According to r²SCAN, TiO2-II [Pbcn, no. 60] has a formation energy of -3.36 eV per atom. As measured, TiO2 (phase not stated) has a formation enthalpy of -224.6 kcal/mol.
According to HSE, Al4NP2Sb [P3m1, no. 156] (remark: doubtful: it includes the strain energy of another functional's geometry) has a formation energy of -0.43 eV per atom.
According to PBEsol+SOC, CePt2Zn3 [P6/mmm, no. 191] ((0001)-plane biaxial strain: -3%) has a density of states N(E) averaged over approximately EF ± 0.2 eV of 1.164 states/eV per atom and a max. atomic spin moment ms of 0.029 μB.
According to r²SCAN, Ce2CuO4 [I4/mmm, no. 139] (remark: doubtful: it includes the strain energy of another functional's geometry) has a formation energy of -3.01 eV per atom.
According to sX-LDA, HI3 [P21/m, no. 11] (external pressure of 6 GPa) has a calculated bandgap energy of 0.42 eV.
At the GGA-PBEsol level, Ta2W4Mo [R-3m, no. 166] shows a volume of 16.1 Å³ per atom.
According to HSE, BaBi2HfO6 [R3] has a volume of 16.4 Å³ per atom.
According to GGA-PBEsol, In2AlPAs2 [Pm, no. 6] (at the lattice parameters of In2GaPAs2) has an onset of the high-absorption region (α ≥ 10/μm) of 1.908 eV, a reflectivity R(λ = 589 nm) of 40.53 %, an index of refraction n for 589 nm light of 4.312, an extinction coefficient k at 589 nm of 0.887, an index of refraction n for 193 nm light of 1.017 and an extinction coefficient k at 193 nm of 2.434.